Calculated properties

When neutral V_O (4-fold site) in cesium diuranate [No. 12] (33-atom supercell, elemental reference states) is calculated with MACE-MPA-0+D3(BJ) (machine-learned potential), the formation enthalpy is 3.5 eV.